Computed values

DFT-r2SCAN run on MgZr3 (Pm-3m) finished: V/N = 22 Å3/atom
DFT-r2SCAN run on RhSn7W8O32 (C2), (110) surface finished: surface energy σ = 0.4 J/m^2
DFT-r2SCAN run on (100)-oriented LiHfAl6 surface (Fm-3m) finished: surface energy σ = 1.3 J/m^2
DFT-HSE06 run on NaSi2N3 (Cmc21) finished: calculated electronic band gap = 5.8 eV
optB86b-vdW run on InSiSe3 (P-31m) finished: volumetric mass density = 5.03 g/cm³, energy relative to the most stable decomposition products = -49 meV/atom
r2SCANh run on Bi8Ga16MoS31 (P1) finished: formation energy from the elements = -0.6 eV atom⁻¹
DFT-r2SCAN run on Cu2CdSiSe4 (Pmn21) finished: V/N = 22 Å3/atom
DFT-r2SCAN run on V2FeGe (P42/mmc) finished: modulus of elasticity in shear = 97 GPa, Young's modulus (Y) = 245 GPa
DFT-r2SCAN run on (001)-oriented Ca2Pt7InP3 surface (I-4m2) finished: surface energy σ = 1.3 J/m^2
r2SCAN+rVV10 run on RuSi8As8S7 (P1) finished: formation energy from the elements = -0.2 eV atom⁻¹
r2SCAN+rVV10 run on Ag2HgGeTe4 (I-42m), V_Te× finished: change in total cell magnetization due to one vacancy = 0.00 μB
r2SCAN+rVV10 run on (0001)-oriented Ta2NbS6 surface (P-31m) finished: surface energy σ = 0.2 J/m^2
DFT-r2SCAN run on NdAg2Zn3 (P6/mmm) finished: modulus of elasticity in shear = 40 GPa, Young's modulus (Y) = 105 GPa
DFT-r2SCAN run on Mg2Ag5Sn (Pbam) finished: r²SCAN adsorption energy of H2O = -0.72 eV, r²SCAN adsorption energy of NH3 = -0.93 eV, H2O adsorption energy minus NH3 adsorption energy with the r2SCAN meta-GGA functional = 0.206 eV
DFT-r2SCAN run on Mg5Nb5O17 (Pnnm) finished: formation energy from the elements = -2.7 eV atom⁻¹
DFT-r2SCAN run on Hf5O2N5 (C2/m), Si_i finished: binding energy E_b of one inserted Si atom = -4.68 eV, relaxation volume of one Si interstitial = 12.6 Å³, difference in total cell magnetic moment (with minus without one interstitial Si atom) = 0.00 μB
HSE06, as a correction to r2SCAN+rVV10 run on (11-1)-oriented Be2Ge2As3P surface (C2) finished: IP_HSE06 = 5.40 eV, E_vac − E_CBM (HSE06, most stable face) = 4.09 eV
DFT-PBEsol run on (11-21)-oriented Sr5Bi3 surface (P63/mcm) finished: work function φ = 2.5 eV
r2SCAN+rVV10 run on Ca6Hg5Tl (Immm) finished: net spin moment = 0.0 μB per atom
DFT-r2SCAN run on MnGaAl2 (I4/mmm) finished: compression modulus = 87 GPa
DFT-r2SCAN run on tristrontium aluminate (R-3) finished: r2SCAN electronic dielectric constant = 3.02
DFT-HSE06 run on Ba3Al3N5 (P-1) finished: calculated electronic band gap = 2.8 eV
r2SCAN+rVV10 run on (102)-oriented ZnBeSi2N4 surface (I-4) finished: surface energy σ = 2.8 J/m^2
DFT-r2SCAN run on ZrTiN2 (R-3m) finished: modulus of elasticity in shear = 168 GPa, Young's modulus (Y) = 418 GPa